Simulation summary

Q: What does GGA-PBEsol give for the (100) surface of Pb4S2SeTe (space group C2/m) (21.1 Å film)?
A: The VBM depth below vacuum is 5.13 eV.

Task: estimate the r²SCAN result for the (110) surface plane of rutile IrO₂ (16.0 Å thin film).
Answer: surface energy 1.79 J/m²